DFT results

Y$_2$ScPt$_7$P$_3$ (No. 119) was studied in r²SCAN, where its C$_{11}$ equals 261 GPa, its C$_{12}$ equals 121 GPa, its C$_{13}$ equals 143 GPa, its C$_{33}$ equals 274 GPa, its C$_{44}$ equals 54.0 GPa and its C$_{66}$ equals 42.0 GPa.